monoclinic ordered SnTe$_{0.25}$S$_{0.75}$ [Pm] | r²SCAN+rVV10 | electron mass within layers 0.42 m_e | electron density of states mass 0.79 m_e | effective density of conduction states at 300 K 1.8e+19 per cm³ | distance to the next conduction band 0.13 eV | hole mass 0.46 m_e | hole mass within layers 0.31 m_e
monoclinic Ga$_2$Te$_5$ [Cc] | r²SCAN+rVV10 | electron mass within layers 0.29 m_e | electron density of states mass 0.86 m_e | effective density of conduction states at 300 K 2e+19 per cm³ | distance to the next conduction band 0.00 eV | hole mass 0.48 m_e | hole mass within layers 0.44 m_e
HoO(NO3) [Pcca] | r²SCAN+rVV10 | electron mass within layers 8.6 m_e | electron density of states mass 14 m_e | effective density of conduction states at 300 K 1.4e+21 per cm³ | distance to the next conduction band 0.00 eV | hole mass 2.3 m_e | hole mass within layers 1.6 m_e
triclinic Al$_2$Si$_2$O$_9$H$_4$ [P1] | r²SCAN+rVV10 | electron mass within layers 0.49 m_e | electron density of states mass 0.49 m_e | effective density of conduction states at 300 K 8.5e+18 per cm³ | distance to the next conduction band 2.81 eV | hole mass 5.6 m_e | hole mass within layers 3.7 m_e
Cl2FHo [Immm, no. 71] | r²SCAN+rVV10 | electron mass within layers 0.74 m_e | electron density of states mass 0.97 m_e | effective density of conduction states at 300 K 2.4e+19 per cm³ | distance to the next conduction band 1.74 eV | hole mass 2.6 m_e | hole mass within layers 3.2 m_e
LiCoCl3 [P21/m] | r²SCAN+U+rVV10 | electron mass within layers 35 m_e | electron density of states mass 19 m_e | effective density of conduction states at 300 K 2.1e+21 per cm³ | distance to the next conduction band of its spin 0.01 eV | hole mass 3.4 m_e | hole mass within layers 4.7 m_e
monoclinic Sn$_3$Hg$_2$S$_8$ [C2/m] | r²SCAN+rVV10 | electron mass within layers 0.14 m_e | electron density of states mass 0.14 m_e | effective density of conduction states at 300 K 1.3e+18 per cm³ | distance to the next conduction band 0.55 eV | hole mass 0.78 m_e | hole mass within layers 0.58 m_e
triclinic C$_{26}$H$_{32}$Cd$_2$N$_6$O$_{12}$ [P$\bar{1}$] | r²SCAN+rVV10 | electron mass within layers 11 m_e | electron density of states mass 8.1 m_e | effective density of conduction states at 300 K 5.8e+20 per cm³ | distance to the next conduction band 0.01 eV | hole mass 26 m_e | hole mass within layers 25 m_e
monoclinic SnNpCl$_5$ [P2$_1$/m] | r²SCAN+rVV10 | electron mass within layers 1.7 m_e | electron density of states mass 2.2 m_e | effective density of conduction states at 300 K 8.4e+19 per cm³ | distance to the next conduction band of its spin 0.05 eV | hole density of states mass 19 m_e | effective density of valence states at 300 K 2.1e+21 per cm³
monoclinic NiF$_3$ [P2/m] | r²SCAN+U+rVV10 | electron mass within layers 4.1 m_e | electron density of states mass 7.3 m_e | effective density of conduction states at 300 K 5e+20 per cm³ | distance to the next conduction band of its spin 1.59 eV | distance to the conduction bottom of the other spin 0.01 eV | hole mass 7.6 m_e
C4H6CdN8S2 [P21/c] | r²SCAN+rVV10 | electron mass within layers 4.2 m_e | electron density of states mass 7.8 m_e | effective density of conduction states at 300 K 5.4e+20 per cm³ | distance to the next conduction band 0.00 eV | hole mass 1.8 m_e | hole mass within layers 1.2 m_e
monoclinic NpHI$_2$ [Cm] | r²SCAN+rVV10 | electron mass within layers 3.4 m_e | electron density of states mass 2.1 m_e | effective density of conduction states at 300 K 7.5e+19 per cm³ | distance to the next conduction band of its spin 0.07 eV | hole mass 18 m_e | hole mass within layers 12 m_e